Computed values

r2SCAN molecular dynamics predicts that the recoil ejection of Hf from the surface of adsorbate-free monoclinic HfO2(-111) (one trajectory with 17.38 eV imparted along the outward normal to Hf lying 0.91 Å below the uppermost atom and held to the surface by 6 Hf-O bonds, 1.31 nm² surface cell at 0 K) has an E_kin,⊥ of the Hf atom at 143.48 fs of 1.46 eV, an E_kin,⊥ of the Hf atom at 187.42 fs of 0.79 eV and an E_kin,⊥ of the Hf atom at 246.3 fs of 0.54 eV.